Calculated properties

Within rev-vdW-DF2//r2SCAN+rVV10, the etch step (*Si)2(*SiH)Si(NH2) + HF(g) → (*Si)2(*SiH)SiF + NH3(g) (HF replacing NH2) on (NH2 + H)/Si(100)-(2×1) (one pair on each dimer, every NH2 on the same side of the row) (1.18 nm² cell) (remark: not checked against measurements) is found to have a reactant adsorption energy (negative if bound) of -0.77 eV, a net energy change from isolated reactants to isolated products of -0.79 eV, a relative energy of the adsorbed product state (separated reactants = 0) of -1.12 eV and an energy required to desorb the volatile reaction product of 0.33 eV.

InP (F-43m) with S on 3.7% of the P sites (7.3×10²⁰ cm⁻³) (periodic array of neutral dopants, at the undoped r2SCAN+rVV10 lattice, no spin-orbit coupling) was studied in HSE06 on r2SCAN geometries (remark: this method missed its lab check), where its theoretical doping-induced change in the separation of the host-like conduction and valence band edges equals -0.123 eV.

a short-circuited capacitor of tetragonal P4mm BaTiO3(001) with TiN(001) electrodes (16 cation planes thick, ending in TiO2 below and BaO above, rock-salt TiN strained to fit the film, abrupt single-domain model, polarized away from the top interface, planes counted from the interface that the polarization points away from) was studied in r2SCAN+rVV10 (remark: not checked against measurements; the electrode is strained by up to 6.1%), where its out-of-plane polar cation–anion displacement in cation layer 13 equals 0.07 Å, its out-of-plane polar cation–anion displacement in cation layer 14 equals 0.06 Å, its out-of-plane polar cation–anion displacement in cation layer 15 equals 0.04 Å and its out-of-plane polar cation–anion displacement in cation layer 16 equals -0.02 Å.

A Hf_Ge center in Ge4Se3S (P-1) (an ordered alloy, on the 2i site with 1 S + 2 Se neighbours at a mean 2.53 Å) was studied in DD-RSH-CAM (remark: a lower state may be missing; a less sure level), where its no-phonon line energy for hole trapping by the defect in charge state +1 equals 0.78 eV, its Franck–Condon shift for hole capture at charge +1 equals 0.22 eV, its average phonon energy for hole capture in charge state +1 equals 22 meV, its classical hole capture barrier (q = +1) equals 0.37 eV, its luminescence band maximum for radiative capture of a hole by the defect with charge +1 equals 0.57 eV and its spectral width of the emission at T = 300 K (h⁺ capture, initial q = +1) equals 0.26 eV.

An In atom (bonded to 5 O; 2.62 Å from the defect) at interstitial H (charge -1; as a hydroxyl; nearest metals Ga at 2.5 Å, Zn at 2.5 Å, In at 2.6 Å, In at 2.6 Å and Zn at 3.3 Å) in InGaZnO4 quenched into the amorphous state at 3 K ps⁻¹ was studied in r²SCAN (remark: not checked against measurements; a learned potential made the glass; it may ionize in a larger cell; metals trap two of the electrons, and in HSE06 such forms are almost never as stable as charge +1; without the cell's charged background, about 0.2 eV higher per unit of positive charge; with the core hole its sign may differ), where its In 1s binding energy shift in the initial-state approximation, relative to the In mean in the pristine film equals 0.44 eV and its change in the atom's initial-state In 1s binding energy on introducing the defect equals 0.12 eV.

an isolated slab with 8 metal-atom layers built from bulk ferroelectric Pca21 Hf0.5Zr0.5O2 in the (011) orientation (polar axis c, Hf and Zr in alternate planes, with 1 HF taken up on each face per 37 Å² cell) was studied in r2SCAN on r2SCAN+rVV10 geometries (remark: not checked against measurements; it may have no barrier to the lower form; sensitive to the arrangement of H; only metastable), where its vacuum level of the positively polarized surface relative to the negatively polarized surface equals -1.93 eV.

Within HSE06 + transition-state theory with a kT/h prefactor, near-interface trivalent silicon (two N back bonds, one O back bond), Si4O5N2 on Si(001) (1.9 Å into the amorphous Si4O5N2 from interface 1, total charge 0, reaction: Si-H + NH3 → Si-NH2 + H2) (remark: one path at one site in one model; a route with other bond changes is lower; an end point may not be fully relaxed; more than one step, with one saddle converged; not checked against measurements) is found to have a log10 k_−1 (k_−1 in s⁻¹, reverse step, ZPE-corrected) at 125 °C of -19.7 and a log10 k_−1 (k_−1 in s⁻¹, reverse step, ZPE-corrected) at 400 °C of -6.1.

One impact of a neutral 25 eV H atom on fluorinated monoclinic HfO2(-111), with 18.3 F per nm² (incident along the normal, aimed at a point 0.1 Å from the highest Hf atom, on a line that passes 0.54 Å from F 1.8 Å above the top and 0.10 Å from Hf at the top, slab at 0 K) was studied in r2SCAN molecular dynamics (remark: one trajectory, not a mean), where its kinetic energy of the atoms remaining in or on the target in the last MD frame (81 fs) equals 0.89 eV, its final potential energy gain after 81 fs equals 1.56 eV and its final energy loss to the surrounding solid through damping after 81 fs equals 0.02 eV.

The Ti_Si–V_N center in β-trisilicon tetranitride (charge -2, spin 1/2, on the N site with 3 Si at a mean 1.74 Å, about Cs symmetry, nucleus: Si with 4 N at 1.67 to 1.75 Å, 3.02 Å from the atom with the most spin) was studied in HSE06, where its net unpaired spin inside the atomic Voronoi polyhedron equals 0.025 electrons, its PAW-sphere s spin population of the atom equals 0.001 electrons, its local p-channel spin population (PAW-sphere projection) equals 0.003 electrons and its atomic d spin population ρ_d (PAW sphere) equals 0.004 electrons.

CCHCH2CCCHCHC* dissociation into CHCHCCCH2CHC* and C* on Ir(111) was studied in rev-vdW-DF2 (remark: not checked against measurements), where its reaction energy with each species adsorbed separately equals 0.31 eV.

Within DD-r2SCAN, the V_O–V_O center in cubic yttrium sesquioxide (in its lowest form at each charge) (remark: a doubtful electronic state; not checked against measurements) is found to have a relaxation volume of the defect with charge 0 of 2.3 Å³, a min. slope of formation energy vs. (001) biaxial tensile strain across orientational variants of the defect, charge 0 of -45 meV/%, a maximum dE_f/dε over defect orientations for biaxial tensile strain in the (001) plane, charge state 0 of -9 meV/%, a minimum ∂E_form/∂ε over orientations, uniaxial tension along [110] with lateral relaxation, charge state 0 of -18 meV/% and a rate of change of the formation energy with uniaxial-stress tensile strain along [110], q = 0, highest value over orientations of -1 meV/%.

Within PBE0-D3(BJ)//ωB97X-D3(BJ), dissociative electron attachment to gas-phase GeCl2Br2 yielding GeClBr2⁻ + Cl (remark: not checked against measurements) is found to have a thermochemical onset at 0 K of -0.12 eV.

Within RPBE//rev-vdW-DF2, the reaction Mo(CH2CHCH2)Cp(CO)2* → MoCp(CO)2* + CH2CHCH2* on Mo(110) precovered with 1.7 (Cp) per nm² (1.75 nm² cell) (remark: an adsorbed state may be short-lived; no saddle, as the path falls straight to the products) is found to have a forward barrier on the proposed reaction coordinate, measured from the adsorbed reactant of 0.06 eV.

The band of the antisymmetric C-H stretch of CH3 bonded to Si (2 modes per cell) at the reacting site after the step O-H* + SiMe2(NMe2)2 → O-SiMe(NMe2)2* + CH4 on amorphous SiO2 with a surface OH density of 4.1 nm⁻² (1.5 nm² cell) was studied in rev-vdW-DF2 (remark: such values missed their lab check in r2SCAN+rVV10; one small patch, and a learned potential made the glass; the product may have lower forms), where its harmonic freq. (intensity-weighted avg.) equals 3017 cm^-1.

Within GGA-PBEsol, perovskite CaTiO3 with 2 Y for Ca and 2 Al for Ti in 8 formula units (one quasi-random cell, stress-free) (remark: not checked against measurements; the perovskite cell's tilts and polarity may come from its cation order) is found to have an excess energy over a mechanical mixture of 0.75 perovskite CaTiO3 and 0.25 perovskite YAlO3 of 37.5 meV per formula unit.

The 10 non-hydroxyl O atoms (those within 4 Å of the defect) at interstitial H (charge -1; as a hydroxyl; nearest metals Ga at 2.3 Å, Zn at 2.6 Å, Ga at 2.7 Å, Zn at 2.9 Å and Zn at 3.3 Å) in amorphous mixed oxide of indium, gallium and zinc in the atomic proportions 1:3:2 was studied in r²SCAN (remark: not checked against measurements; a learned potential made the glass; metals trap two of the electrons, and in HSE06 such forms are almost never as stable as charge +1; without the cell's charged background, about 0.2 eV higher per unit of positive charge), where its average O 1s XPS binding-energy shift (initial-state approximation, referenced to the same atoms without the defect) equals 0.05 eV.

Within r2SCAN on HSE06 geometries, a Si_i center in 4H-carborundum (4H polytype, charge -1, spin 1/2, about C1 symmetry, nucleus: Si with 4 C at 1.82 to 1.91 Å and 1 Si at 2.48 Å, 2.48 Å from the atom with the most spin) (remark: this charge is never the stable one) is found to have a net unpaired spin inside the atomic Voronoi polyhedron of 0.035 electrons.

Within CCSD(T)//ωB97X-D3(BJ), the gas-phase ion-pair formation e⁻ + Al(OH2) → Al⁻ + H2O⁺ + e⁻ (remark: not checked against measurements; a structure keeps a stray imaginary mode; the neutral has a lower form) is found to have a thermochemical onset at 0 K of 12.42 eV.

the gas-phase dissociation OSiMe3⁺ (rearranged) → Si(O)Me2 + CH3⁺ (parent molecule: trimethylsiloxyl radical) was studied in ωB97M-V//ωB97X-D3(BJ) (remark: not checked against measurements), where its D(0 K) equals 4.90 eV.

Within ωB97M-V//ωB97X-D3(BJ), the gas-phase ion-pair formation e⁻ + Si(nBu)Cl2 → Si(nBu)Cl⁺ + Cl⁻ + e⁻ (remark: not checked against measurements) is found to have a thermochemical onset at 0 K of 7.66 eV.

wurtzite-structure ZnO with 16.7% of its cation sites occupied by Be (stress-free, one quasi-random Zn40Be8O48 cell) was studied in HSE06 on r2SCAN+rVV10 geometries (remark: this method missed its lab check), where its theoretical band gap E_g (counting any defect levels) equals 3.1 eV.

the gas-phase electron-impact dissociative ionization e + SiHFBrI → SiFBrI⁺ + H + 2e was studied in CCSD(T)//ωB97X-D3(BJ) (remark: not checked against measurements), where its thermochemical onset at 0 K equals 11.52 eV.

Within r2SCAN+rVV10, the reaction SiMe3(NMe2) → SiMe3* + NMe2* (SiMe3(NMe2) = (dimethylamino)trimethylsilane) on (2×2)-O/Ru(0001) with 1/4 ML of O at hcp sites (1.01 nm² cell) is found to have a QTAIM charge of the reacting Ru atom at the transition state of 0.36 e, a QTAIM charge of the reacting Si atom at the transition state of 2.99 e and a QTAIM charge of the reacting N atom at the transition state of -1.10 e.

CH2N* decomposition to CH2* + N* on the N termination of ε-TaN(10-11) was studied in harmonic transition-state theory on rev-vdW-DF2 (remark: this method missed its lab check on barriers), where its log10 of the rate constant of the forward reaction in s⁻¹ at 200 °C equals -3.3, its log10 of the rate constant of the forward reaction in s⁻¹ at 300 °C equals -0.4, its log10 of the rate constant of the forward reaction in s⁻¹ at 400 °C equals 1.7 and its log10 of the reverse rate coefficient in s⁻¹ per surface site at 300 °C, for unit coverages of the reacting species equals -5.0.